Calculated properties

Si4GeC2Sn (space group No. 8) | rev-vdW-DF2 (remark: doubtful: it includes the strain energy of another functional's geometry) | energy of mixing from Si4Ge3Sn and Si4C3Sn in the P3m1 structure 106.4 meV/atom